Simulation summary

| Compound | Space group | Functional | Remark | Result |
|---|---|---|---|---|
| BaFe4O7 | No. 176 | HSE06 hybrid DFT | not the ground state | maximum site-projected spin moment 4.208 μ_B |
| Rb3SbSeTe3 | No. 160 | r2SCAN meta-GGA | - | average volume per atom 42.1 A^3/atom |